DFT-PBEsol predicts that Mo substituting for Si at the coincidence interface of tetragonal MoSi2(110) with TiN(001) (one antisite atom per 1.06 nm², 6:12 coincidence of surface cells, 1.7° rotation, TiN strained by 2.7% and -3.8%) (remark: the same calculation in r2SCAN missed its lab check; an idealized interface, with no sites tried inside the TiN) has a Rice–Wang ΔW per antisite atom segregated to the MoSi2 fracture surface (negative if embrittling) of 1.18 eV.